DFT results

* reaction Ir(EtCp)(CO)2* + O* → Ir(EtCp)(CO)* + CO2* on Ir(111): harmonic transition-state theory on rev-vdW-DF2 (remark: this method missed its lab check on barriers; only an estimate, as no saddle converged) log10 of the forward rate constant in s⁻¹ (200 °C, per site at unit coverages) 6.6, log10 of the forward rate constant in s⁻¹ (300 °C, per site at unit coverages) 7.9, log10 of the forward rate constant in s⁻¹ (400 °C, per site at unit coverages) 8.9, log10 of the backward rate constant in s⁻¹ (300 °C, per site at unit coverages) 7.6